Computed values

We ran harmonic transition-state theory on rev-vdW-DF2 on dissociation of adsorbed Si$_{2}$H$_{6}$ into 2 SiH$_{3}$* on Si-terminated tetragonal MoSi$_{2}$(112) precovered with 6.5 Br atoms nm⁻² (in-plane cell area 1.24 nm²) (remark: this method missed its lab check on clean surfaces' barriers; the surface itself rearranges; the layer rearranges into a higher form than its reference, and a lower one may exist; the layer has a lower arrangement that the search missed; DFT didn't follow the whole path) and found that its log10 of the backward rate constant in s⁻¹ (300 °C, per site at unit coverages) is -2.3.
We ran harmonic transition-state theory on RPBE//rev-vdW-DF2 on the reaction Si2H6* + F* → SiH3SiH2* + HF* on Mo(321) precovered with 10.8 F per nm² (1.11 nm² cell) (remark: an adsorbed state may be short-lived; the barrier may be far too high, as the path may not begin at the reactant's lowest pose) and found that its log10 of the backward rate constant in s⁻¹ (300 °C, per site at unit coverages) is -1.3.
When the reaction TiO(CH3CH(CH3)O)3* → Ti(CH3CH(CH3)O)3* + O* on N/Ti-terminated TiN(100) is calculated with harmonic transition-state theory on r²SCAN+rVV10//rev-vdW-DF2 (remark: the same calculation in rev-vdW-DF2 missed its lab check on barriers; a lower minimum than the products' lies just after the saddle), the log10 of the backward rate constant in s⁻¹ (300 °C, per site at unit coverages) is 6.8.
We ran harmonic transition-state theory on RPBE//rev-vdW-DF2 on the bond scission step NiCl$_{2}$* → NiCl* + Cl* on the Ni/Si-terminated (111) facet of NiSi at an initial coverage of 5.2 I* per nm² (in-plane cell area 1.16 nm²) (remark: the layer rearranges into a higher form than its reference, and a lower one may exist; the barrier may be too high, as the path starts above the reactants' lowest state; the saddle has no imaginary mode on a rigid slab; the saddle is mainly another motion than the bond's breaking) and found that its log10 of the backward rate constant in s⁻¹ (300 °C, per site at unit coverages) is 3.9.
We ran harmonic transition-state theory on optB88-vdW//rev-vdW-DF2 on the reaction Hf(MeCp)2(NH2)* → Hf(MeCp)2(NH)* + H* on Hf/N-terminated HfN(100) (remark: the same calculation in rev-vdW-DF2 missed its lab check on barriers; an adsorbate's ring lies on the surface, and has nearly left its metal) and found that its log10 of the backward rate constant in s⁻¹ (300 °C, per site at unit coverages) is -6.9.
We ran harmonic transition-state theory on optB88-vdW//rev-vdW-DF2 on the bond-breaking step HCOOH* → HCO* + OH* on Ru(10$\bar{1}$5) with a pre-adsorbed PhEt layer of 1.8 nm⁻² (1.69 nm² cell, PhEt: ethylbenzene) (remark: the same calculation in rev-vdW-DF2 missed its lab check on clean surfaces' barriers) and found that its log10 of the backward rate constant in s⁻¹ (300 °C, per site at unit coverages) is 3.2.
We ran harmonic transition-state theory on RPBE//rev-vdW-DF2 on I atom transfer from adsorbed SiF$_{2}$I$_{2}$ to the Si-terminated Mo$_{5}$Si$_{3}$(110) surface, leaving SiF$_{2}$I* and found that its log10 of the backward rate constant in s⁻¹ (300 °C, per site at unit coverages) is -3.0 and its log10 of the reaction probability per collision from the gas (300 °C) is -10.6.
When SiH$_{2}$I$_{2}$* dissociation to SiH$_{2}$I* and I* on N(CH$_{3}$)$_{2}$-precovered (3.7 nm⁻²), Si-terminated C54-TiSi$_{2}$(111) (in-plane cell area 1.36 nm²) is calculated with harmonic transition-state theory on RPBE//rev-vdW-DF2 (remark: the layer rearranges into a higher form than its reference, and a lower one may exist), the log10 of the backward rate constant in s⁻¹ (300 °C, per site at unit coverages) is 4.7.
When the bond scission step SiH$_{2}$I$_{2}$* → SiH$_{2}$I* + I* on the Co/Si-terminated (100) facet of CoSi at an initial coverage of 8.5 Cl* per nm² (in-plane cell area 1.17 nm²) is calculated with harmonic transition-state theory on rev-vdW-DF2 (remark: this method missed its lab check on clean surfaces' barriers; the surface itself rearranges; the layer rearranges into a higher form than its reference, and a lower one may exist; the saddle has no imaginary mode on a rigid slab; the barrier may be too low, as DFT didn't follow the whole path), the log10 of the backward rate constant in s⁻¹ (300 °C, per site at unit coverages) is 2.4.
We ran harmonic transition-state theory on rev-vdW-DF2 on SiH$_{2}$Cl$_{2}$(a) → SiH$_{2}$Cl(a) + Cl(a) on Si-terminated TaSi$_{2}$(10$\bar{1}$2) predosed to a coverage of 7.9 Br atoms/nm² (in-plane cell area 1.53 nm²) (remark: this method missed its lab check on clean surfaces' barriers; the surface itself rearranges; the layer rearranges into a lower form than its reference; the layer rearranges into a higher form than its reference, and a lower one may exist; an adsorbed state may be short-lived; the layer has a lower arrangement that the search missed; may include a further rebuilding of the surface; only an estimate, as no saddle converged) and found that its log10 of the backward rate constant in s⁻¹ (300 °C, per site at unit coverages) is 0.3.
We ran harmonic transition-state theory on r²SCAN+rVV10//rev-vdW-DF2 on H elimination from adsorbed CNH to adsorbed CN on Si-terminated IrSi(011) (lattice axes b < a < c) carrying 15.3 preadsorbed Si/nm² (in-plane cell area 1.57 nm²) (remark: the same calculation in rev-vdW-DF2 missed its lab check on clean surfaces' barriers; the surface itself rearranges; the barrier may be far too high, as the path may not begin at the reactant's lowest pose; the layer is metastable) and found that its log10 of the backward rate constant in s⁻¹ (300 °C, per site at unit coverages) is -1.8.
We ran harmonic transition-state theory on r²SCAN+rVV10//rev-vdW-DF2 on the AlH(CH$_{3}$)$_{2}$* → AlH(CH$_{3}$)* + CH$_{3}$* step on a mixed Al/Ni-terminated NiAl(110) slab carrying 3.7 co-adsorbed Cp per nm² (in-plane cell area 1.64 nm²) (remark: the same calculation in rev-vdW-DF2 missed its lab check on clean surfaces' barriers; the barrier may be far too high, as the path may not begin at the reactant's lowest pose) and found that its log10 of the backward rate constant in s⁻¹ (300 °C, per site at unit coverages) is 10.6.
When the reaction Ru(chd)(CO)3* → Ru(cyclo[CH2CHCHCHCHCH])(CO)3* + H* on Ru/Si-terminated CsCl-type RuSi(110) (chd: 1,3-cyclohexadiene) is calculated with harmonic transition-state theory on r²SCAN+rVV10//rev-vdW-DF2 (remark: the same calculation in rev-vdW-DF2 missed its lab check on barriers; an adsorbate's ring lies on the surface, and has nearly left its metal; the barrier may be too low, as DFT didn't follow the whole path; the barrier may be far too high, as the path may not begin at the reactant's lowest pose), the log10 of the backward rate constant in s⁻¹ (300 °C, per site at unit coverages) is -4.3.
When the reaction Ni(EtCp)* → Ni(cyclo[C(CHCH3)CHCHCHCH])* + H* on Ni(111) is calculated with harmonic transition-state theory on optB88-vdW//rev-vdW-DF2 (remark: the same calculation in rev-vdW-DF2 missed its lab check on barriers; an adsorbate's ring lies on the surface, and has nearly left its metal), the log10 of the backward rate constant in s⁻¹ (300 °C, per site at unit coverages) is 6.4.
When dissociation of adsorbed cyclo[CH(CH$_{3}$)CH$_{2}$CH$_{2}$CH$_{2}$CH$_{2}$] into cyclo[C(CH$_{3}$)CH$_{2}$CH$_{2}$CH$_{2}$CH$_{2}$]* and H* on Ir(100) is calculated with harmonic transition-state theory on RPBE//rev-vdW-DF2, the log10 of the backward rate constant in s⁻¹ (300 °C, per site at unit coverages) is 6.0 and the log10 of the reaction probability per collision from the gas (300 °C) is -14.0.
We ran harmonic transition-state theory on RPBE//rev-vdW-DF2 on the reaction SiClCH2CHCH2* → CH2CHCH2* + SiCl* on Co/Si-terminated CoSi2(110) (remark: a lower minimum than the products' lies just after the saddle) and found that its log10 of the backward rate constant in s⁻¹ (300 °C, per site at unit coverages) is 2.0.